Simulation summary

| Compound | Symmetry | System | Theory | Energy gap E_g of the r²SCAN calculation used as input to G₀W₀ [eV] |
|---|---|---|---|---|
| Rb4Ti2NH2OF15 | P1 | start: r²SCAN | derived from DFT (r²SCAN) | 2.99 |